| Crystal | Space group | System | Theory | Remark | Result |
|---|---|---|---|---|---|
| HfVO₄ | Pc, #7 | (010)-oriented surface, 4.9 Å thick | PW91 | - | electron affinity χ 4.90 eV |
| orthorhombic TiNiSi | - | (001)-oriented surface, 14.1 Å thick | DFT-LDA | - | density of electronic states g(E) within roughly 0.2 eV on either side of the Fermi level 0.691 states/eV per atom |
| K2NaCl3 | P-3m1 | neutral H interstitial, 24-atom cell | DFT (PBE) | - | net spin magnetization integrated over the cell 1 Bohr magnetons |
| gallium antimonide | - | (112̄0)-oriented slab, around 8 angstroms thick, outermost antimony swapped out for phosphorus | HSE06 hybrid DFT | - | E_vac − E_VBM 5.61 eV |
| TeSe₅ | C2, #5 | - | rVV10 | doubtful | directional harmonic mean hole mass ⟨1/mh*⟩⁻¹ 0.260 m_e |
| ordered Hf₀.₅Zr₀.₅S₂ | C2/m, #12 | two-dimensional structure, 2 monolayers | r2SCAN+D3(BJ) | - | cleavage energy Ecl 0.35 J m-2 |
| Ti₂NbN₃ | I4/mmm, #139 | - | DFT (PBE) | - | formation enthalpy -1.49 eV per atom |
| C₂AsPTe | - | two-dimensional structure | DFT (PBEsol) | - | formation enthalpy 0.75 eV per atom |
| BiSbSe3 | R3m | sheet, 2 layers | PBEsol+D3(BJ) | - | electron affinity χ 4.87 eV |
| antifluorite sodium telluride | - | (110)-oriented surface, 10.4 Å thick | revPBE+D3(BJ) | - | electron affinity χ 2.35 eV |
| Ru₃IrO₈ | Cmmm, #65 | - | DFT (PBE) | - | lattice parameter a 6.399 Å; unit-cell edge length b 6.399 Å; c-axis length 6.285 Å |
| ordered Hf₀.₅Ti₀.₅O₂ | Pc, #7 | (010)-oriented surface, 5.3 Å thick | DFT (PBEsol) | doubtful: the cells may differ in a second way, such as a distortion that only some of them made, so their differences needn't come from the stated change | calculated minimum vertical band gap 3.805 eV |
| zirconium monoarsenide | Fm3̄m, #225 | V_As⁰ center, cell size N_atoms = 32 | DFT-LDA | - | average nearest-neighbor outward relaxation at the defect site 0.099 Å; greatest distance moved by any host atom 0.099 Å |
| ordered BeI₀.₅Br₁.₅ | Cm, #8 | - | PBE+D3(BJ) | - | crystal density 3.724 g/cc; mean NN distance 2.226 Å; lattice parameter a 12.09 Å; unit-cell edge length b 5.605 Å; c-axis length 5.667 Å; conventional unit-cell parameter β 116.8 degrees |
| antimony | - | (0001)-oriented slab, around 7 angstroms thick, outermost antimony swapped out for arsenic | PW91 | doubtful | density of electronic states g(E) within roughly 0.2 eV on either side of the Fermi level 0.186 states/eV per atom |
| ordered CdS₀.₅Se₀.₅ | P3m1, #156 | Sb_Se center (site 1 of 3), substituted fraction x = 1/9 | DFT (PBEsol) | doubtful: the moment doesn't fit the electron count, so bands are partly filled on this k-mesh | net spin magnetization integrated over the cell 0.556 Bohr magnetons; highest spin moment of any atom 0.110 Bohr magnetons |